Computed values

At the r²SCAN+D3(BJ) level, InSb5Te9 (P31m) shows a mass density of 6.290 g cm⁻³, an average distance from each atom to its closest neighbor of 2.999 Å, a unit cell dimension a of 7.356 Å, a lattice parameter c of 10.55 Å, an avg. distance from Sb to its 6 NNs of 3.071 Å and an avg. distance from In to its 6 NNs of 3.029 Å.
At the r2SCAN meta-GGA level, MgZrSc5Sn (Amm2) shows a mass density of 4.108 g cm⁻³, an average distance from each atom to its closest neighbor of 3.155 Å, a unit cell dimension a of 5.196 Å, a length of lattice vector b of 6.431 Å, a lattice parameter c of 11.11 Å and an avg. distance from Zr to its 12 NNs of 3.193 Å.